Simulation summary

GGA-PBEsol run on Zr4N2O5 (I4cm) finished: volume = 11.8 Å³ per atom
r2SCAN+D4 run on C6FI2N3O6 (C2), at 0.5 gigapascals finished: volume = 15.5 Å³ per atom